[PBE+D3(BJ)] WSSe (R3m), sheet, 2 layers (remark: doubtful): ionization potential = 5.66 eV
[PBEsol] SnPbPt2S3Se5, atomically thin sheet (remark: doubtful): ionization potential = 5.77 eV
[vdW-DF-C09] Cd5S2SeTe2 (R3m), (11-20) surface, 4.3 Å film: ionization potential = 5.62 eV
[HSE06@PBE] A-lanthanum oxide, (0001)-oriented surface, 6.2 Å film: ionization potential = 6.74 eV
[HSEsol] cubic barium chloride, (110)-oriented surface, 10.3 Å film: ionization potential = 7.22 eV
[PBE] KO4Cl, film with its surfaces parallel to the (001) planes, about 7 Å thick, with Se for the outermost O: ionization potential = 5.70 eV
[HSE06@PBE] ordered In0.5Ga0.5Se (P-3m1, #164), atomically thin sheet, 1 layer (remark: doubtful): ionization potential = 6.50 eV
[HSE06] VF4, sheet: ionization potential = 10.03 eV
[r2SCAN] SrCaPBr (P4/mmm, #123), (110)-oriented surface, 9.2 Å film: ionization potential = 3.40 eV
[PBEsol] ordered Mg0.8Cd0.2O (Immm, #71), (010)-oriented surface, 8.7 Å film: ionization potential = 5.03 eV
[r2SCAN] GaAl2As2P (P3m1, #156), (11-20)-oriented surface, 7.9 Å film: ionization potential = 5.61 eV
[PBEsol] chromium thiophosphate, atomically thin sheet: ionization potential = 5.64 eV